Computed values

| formula | space group | method | mass per unit volume [g/cm^3] | ΔE vs. competing phases [meV per atom] | cohesive energy of the solid [eV atom⁻¹] |
|---|---|---|---|---|---|
| SrMgCoN2 | C2/m | DFT (r2SCAN) | 4.12 | 109 | 4.13 |